Computed values

formula & space group & system & functional & maximum spin magnetic moment on a single atom [μ_B] & E$_{strained}$ − E$_{unstrained}$ [meV per atom] & half-trace of the in-plane stress tensor (compression negative) [GPa] \\
\hline
F6 Ni1 Zr1 & Fm$\bar{3}$m & ε$_{biax}$ = +0.75% in the (001) plane & r2SCAN & 1.785 & 1.330 & 1.738 \\